The reaction La-O + H2O → La-OH + H-O of one molecule with one La-O bond in glassy LaAlO3 (at one 2.5 Å bond picked for a low transition state, with the attacked La bonded to 6 O, and the leaving O to 1 Al and 3 La at angles of 91°, 111° and 141° to the bond, at the transition state) was studied in r²SCAN+rVV10 (remark: a learned potential made the glass; other bonds change too; the attacked bond doesn't fully break), where its Bader charge on La at the site of attack equals 2.16 e, its Bader charge on the leaving O atom equals -1.50 e, its net Bader charge on the reacting molecule's O equals -1.36 e and its AIM charge on the hydrogen atom being transferred equals 0.63 e.

The reaction La-O + H2O → La-OH + H-O of one molecule with one La-O bond in glassy La2Si2O7 (at one 2.75 Å bond picked for a low transition state, with the attacked La bonded to 8 O, and the leaving O to 1 Si and 2 La at angles of 92° and 98° to the bond, in the product) was studied in r²SCAN+rVV10 (remark: a learned potential made the glass; other bonds change too; the attacked bond doesn't fully break; the product is barely a minimum), where its Bader charge on La at the site of attack equals 2.22 e, its Bader charge on the leaving O atom equals -1.50 e, its net Bader charge on the reacting molecule's O equals -1.33 e and its AIM charge on the hydrogen atom being transferred equals 0.63 e.